Simulation summary

Q: What does RPBE give for trigonal GaNi6Ge2Sb [P3m1] (remark: +0.93 eV on another face)?
A: The RPBE adsorption energy of H relative to that of Cl is 0.32 eV.